Calculated properties

HSE06-D3//r2SCAN+rVV10 gives NH3 adsorbed on amorphous InGaZnO4 with 6.9 OH per nm² (coverage 0.86 per nm², intact) (remark: not checked against measurements; one small patch, and a learned potential made the glass; the surface is metastable, as it has a lower form) an adsorption energy (negative if bound) of -0.95 eV. RPA@PBEsol//r2SCAN+rVV10 gives AlCl3 adsorbed on chlorinated rutile TiO2(110) with 2.6 terminal and 2.6 bridging Cl per nm² (associative (non-dissociative) adsorption at 0.87 nm⁻²) (remark: not checked against measurements; depends on the slab's thickness; counts from the monomer, though the vapour can be largely dimers) an adsorption energy (negative if bound) of -1.48 eV. r2SCAN+rVV10//rev-vdW-DF2 gives Ru(cymene)(chd) adsorbed on Ru(0001) precovered with 0.6 cymene per nm² (1.59 nm² cell, chd: 1,3-cyclohexadiene, cymene: p-cymene) (remark: the same calculation in rev-vdW-DF2 missed its lab check on clean surfaces) an adsorption energy E_ads (negative = bound) of -1.94 eV and an adsorption energy penalty vs. the clean surface (positive = weaker binding) of 0.40 eV. rev-vdW-DF2 predicts that the ZnCl2 adsorbate on Rh(111) (remark: this method missed its lab check; some starts fell apart, so it may be short-lived) has an adsorption energy E_ads (negative = bound) of -1.86 eV and an E_form (ref. Zn(s), HCl(g), H2(g)) of -2.65 eV. ωB97M-V//r2SCAN+rVV10 predicts that bare Ge(111)-(2×2) with adatoms and rest atoms, with adsorbed AlCl3 (associative (non-dissociative) adsorption at 0.60 nm⁻²) (remark: the same calculation in r2SCAN+rVV10 missed its lab check; counts from the monomer, though the vapour can be largely dimers) has an adsorption energy (negative if bound) of -1.78 eV. RPBE//rev-vdW-DF2 predicts that SiH4 on Si-terminated CoSi2(111) with 6.3 preadsorbed CH2CHCH2 per nm² (A = 1.12 nm²) (remark: the same calculation in rev-vdW-DF2 missed its lab check on clean surfaces; the surface itself rearranges; the search may have missed a lower arrangement of the layer) has an adsorption energy E_ads (negative = bound) of 0.11 eV and an adsorption energy penalty vs. the clean surface (positive = weaker binding) of 0.02 eV. rev-vdW-DF2 predicts that Ta(NMe2)5 adsorbed on bare Cu(111) (associative (non-dissociative) adsorption at 0.67 nm⁻²) (remark: the same calculation in r2SCAN+rVV10 missed its lab check) has an adsorption energy (negative if bound) of -0.95 eV. rev-vdW-DF2//r2SCAN+rVV10 gives RuCpEt(CO)2 adsorbed on α-cristobalite SiO2(101) with 2.4 OSiMe3 and 2.4 OH per nm² (coverage 0.61 per nm², intact) (remark: not checked against measurements; one of several forms of this termination) an adsorption energy (negative if bound) of -0.48 eV.